First-principles data

At the rev-vdW-DF2 level, the conversion of adsorbed 1,3-cyclohexadiene into cyclo[CH2CHCHCHCHCH]* and H* on Ru(0001) precovered with 2.9 CH2CHCH2/nm² (1.02 nm² cell, chd: 1,3-cyclohexadiene) (remark: this method missed its lab check on clean surfaces' barriers) shows an Ea from the adsorbed reactant of 0.21 eV and a transition-state destabilisation relative to the clean surface, both energies referenced to the gas (positive = less stable) of 0.91 eV.
At the optB88-vdW//rev-vdW-DF2 level, CH3CHCH(ads) → CH2CHCH(ads) + H(ads) on the Ir(100) surface (remark: the same calculation in rev-vdW-DF2 missed its lab check) shows an Ea from the adsorbed reactant of 0.45 eV.
At the r2SCAN+rVV10//rev-vdW-DF2 level, (CH3)2NNH2* dissociation into N(CH3)2* and NH2* on I-precovered Mo(110) (5.3 I/nm²) (simulation cell of 1.12 nm² in the surface plane) (remark: the same calculation in rev-vdW-DF2 missed its lab check on clean surfaces' barriers; the barrier may be too high, as the path starts above the reactants' lowest state; the layer rearranges into a higher form than its reference, and a lower one may exist) shows an Ea from the adsorbed reactant of 0.88 eV and a transition-state destabilisation relative to the clean surface, both energies referenced to the gas (positive = less stable) of 1.27 eV.
According to rev-vdW-DF2, the reaction Sc(MeCp)2* → Sc(MeCp)* + (MeCp)* on Sc/Si-terminated ScSi(010) (axes c < a < b) (remark: this method missed its lab check; a much lower path may exist; DFT didn't follow the whole path) has an Ea from the adsorbed reactant of 1.44 eV.
At the rev-vdW-DF2 level, the elementary step SiH2N(C(CH3)(NCH3))(CH3)* → SiH2* + Me-amd* on CoSi2(110) with mixed Co/Si termination (Me-amd: N,N'-dimethylacetamidinate) (remark: this method missed its lab check) shows an Ea from the adsorbed reactant of 0.43 eV.
At the rev-vdW-DF2 level, Si3H8* dissociating to SiH3SiHSiH3* + H* on Ni/Si-terminated NiSi(111) at 1.3 iPr-amd/nm² (1.54 nm² cell, iPr-amd: N,N'-diisopropylacetamidinate) (remark: this method missed its lab check on clean surfaces' barriers; an adsorbed state may be short-lived; only a state on top of the layer, and a chemisorbed one may have been missed; it may split as it lands; a lower path, on which other bonds change too, may exist) shows an Ea from the adsorbed reactant of 0.46 eV.
At the RPBE//rev-vdW-DF2 level, the reaction RhCp(CO)2* → Rh(CO)2* + (Cp)* on Rh(211) precovered with 7.3 CO per nm² (simulation cell of 1.78 nm² in the surface plane) (remark: the barrier may be too high, as the path starts above the reactants' lowest state) shows an Ea from the adsorbed reactant of 1.07 eV and an ETS − E(gas-phase reactant) of 0.89 eV.
At the RPBE//rev-vdW-DF2 level, the bond-breaking step that turns adsorbed AlClF into adsorbed AlCl plus fluorine adatom on Al/Ru-terminated RuAl(110) shows an Ea from the adsorbed reactant of 0.60 eV.
At the rev-vdW-DF2 level, the reaction Al(N(CH3)2)2(acac)* → Al(N(CH3)2)(acac)* + N(CH3)2* on Al/Cu-terminated η2-CuAl(001) (axes b < c < a) (acac: acetylacetonate) (remark: this method missed its lab check) shows an Ea from the adsorbed reactant of 0.50 eV and an ETS − E(gas-phase reactant) of -2.67 eV.
According to r2SCAN+rVV10//rev-vdW-DF2, the decomposition CH2NC* → CH2* + CN* on Si/Ti-terminated C54-structured TiSi2(131) (axes a < b < c) (remark: the same calculation in rev-vdW-DF2 missed its lab check) has an Ea from the adsorbed reactant of 1.01 eV.
According to r2SCAN+rVV10//rev-vdW-DF2, CH3N(C)CH2C(CH3)O(ads) → CH3N(C)CH2C(CH2)O(ads) + H(ads) on the Ni(111) surface (remark: the same calculation in rev-vdW-DF2 missed its lab check) has an Ea from the adsorbed reactant of 0.62 eV.
According to RPBE//rev-vdW-DF2, the reaction Hf(MeCp)2(CH3)* → Hf(MeCp)2* + CH3* on Hf/N-terminated HfN(100) has an Ea from the adsorbed reactant of 0.54 eV.
According to optB88-vdW//rev-vdW-DF2, the reaction Ti(CH3)2* → Ti(CH3)* + CH3* on Si/Ti-terminated Ti5Si3(0001) (remark: the same calculation in rev-vdW-DF2 missed its lab check; the program warned about an electronic state) has an Ea from the adsorbed reactant of 0.62 eV.